At the RPBE//rev-vdW-DF2 level, the conversion of adsorbed Co(tmeda)Cl2 and adsorbed AlH(CH3)2 to adsorbed Co(tmeda)Cl and adsorbed AlH(CH3)2Cl on the Al/Co termination of CoAl(110) (tmeda: tetramethylethylenediamine) (remark: this method puts whole depositions too far uphill; may include the slab's own magnetism) shows a reaction energy for separately adsorbed reactants and products of -0.34 eV.
At the HSE06 ΔSCF on r2SCAN+rVV10 geometries level, a Cl atom (bonded to Si, and to Zr of the surface) of intact adsorbed SiMe3Cl on hydroxyl-covered monoclinic ZrO2(-111) with a bridging OH density of 4.5 × 10¹⁴ cm⁻² (coverage 0.75 per nm²) (remark: its lab check passed, but had no case like this; at best metastable, as a reacted form is lower) shows a Cl 2p3/2 core ionization energy (relative to the vacuum level of the surface with no adsorbate, calibrated using one experimental peak) of 204.78 eV.
According to rev-vdW-DF2, the reaction AlH3I* → AlH3* + I* on Al-terminated Al3Ta(110) has a TS Al···I distance (bond cleavage) of 2.99 Å, an imaginary frequency of the transition state (magnitude, rigid slab) of 164 cm^-1, a Bader charge on the adsorbate in the transition state (net) of -1.36 e and a ZPE difference between transition state and initial state of -0.02 eV.
At the optB88-vdW//PBE0-D3(BJ) level, the gas-phase reaction BH2OC(CF3)(CHC(CF3)(O)) → BHOC(CF3)(CHC(CF3)(O)) + H (remark: not checked against measurements) shows a ΔH_rxn at 298 K of 194.1 kJ/mol.
According to r2SCAN+rVV10, a shorted capacitor of wurtzite Al0.67Sc0.33N (0001) on Ti-ended TiN(111) and under Ru(0001) (8 cation planes thick, ordered alloy with zigzag chains of the rarer cation, rock-salt TiN and hcp Ru strained to fit the film, abrupt single-domain model, polarized toward the top interface, planes counted from the interface that the polarization points away from) (remark: not checked against measurements; the bottom electrode is strained by up to 5.6%) has a DOS at the Fermi level in cation layer 7 of 0.013 per eV per cation and a DOS at the Fermi level in cation layer 8 of 0.050 per eV per cation.
According to HSE06, Mo on the Si site in zircon-type hafnium silicate has a luminescence band width at room temperature for capture of a hole by the defect with charge 0 of 0.74 eV.
At the LAK on r2SCAN geometries level, an O atom (bonded to 1 In and 3 Zn; 2.29 Å from the defect) at interstitial H (charge +1; as a hydroxyl; nearest metals Zn at 2.3 Å, Zn at 2.4 Å, Zn at 2.5 Å, Zn at 2.6 Å and In at 2.7 Å) in non-crystalline In–Ga–Zn oxide with [In]:[Ga]:[Zn] = 1:1:4 (remark: such values missed their lab check; a learned potential made the glass; the sign means little, as η is near 1) shows a ¹⁷O quadrupolar coupling constant C_Q of 2.36 MHz.
At the PBE0-D3(BJ)//ωB97X-D3(BJ) level, the gas-phase DEA process e⁻ + Si(NCO) → Si + NCO⁻ (remark: not checked against measurements) shows a 0 K thermochemical threshold energy of 1.29 eV.
According to r2SCAN+rVV10//rev-vdW-DF2, dissociation of adsorbed cyclo[CH2CH2CH2CH2CH2CH] into cyclo[CH2CH2CH2CH2CHCH]* and H* on Mo(321) (remark: not checked against measurements) has a reaction energy for separately adsorbed reactants and products of -0.66 eV.
At the harmonic transition-state theory on RPBE//rev-vdW-DF2 level, the reaction cyclo[CH2CHCHCHCHCH]* → C6H6* + H* on Al-terminated Al3Ti(110) shows a log₁₀ of the forward rate constant k_f (s⁻¹) at 200 °C of 6.1, a log₁₀ of the forward rate constant k_f (s⁻¹) at 300 °C of 7.5, a log₁₀ of the forward rate constant k_f (s⁻¹) at 400 °C of 8.5 and a log10 of the reverse rate constant in s⁻¹ at 300 °C, per site at unit coverages of 1.7.
At the r2SCAN on r2SCAN+rVV10 geometries level, the adsorbed product of the step N-H* + Hf(NMe2)4 → N-Hf(NMe2)3* + HNMe2 on AlN(10-10), with one NH2 on each top Al and one H on each top N (coverage 1.08 per nm²) (remark: the product may have lower forms) shows an adsorption-induced vacuum level shift ΔE_vac (relative to the surface without adsorbate) of 0.62 eV.
At the HSE06 on r2SCAN geometries level, an In atom (bonded to 5 O at 2.12 to 2.25 Å) in amorphous In-Ga oxide (In:Ga = 2:1) (defect-free, quenched sample 1) (remark: such values missed their lab check, which had only other elements; a learned potential made the glass; the sign means little, as η is near 1) shows an indium-115 quadrupolar coupling C_Q of -236 MHz.